Computed values

CdAl2GeO6 (R3); DFT (PBE); calculated min. direct gap: 2.597 eV
Be₂Li₂SiS (P4mm); HSE06@PBE; calculated min. direct gap: 1.572 eV
cubic sodium tetraselenoantimonate (I4̄3m), (001) biaxial strain, ε∥ = +2%, ε⊥ = 0; HSE03; calculated min. direct gap: 1.693 eV
Cd₆Se₅Te (Cm), (010)-plane biaxial strain: +0.75%; PBE0@PBE; calculated min. direct gap: 1.709 eV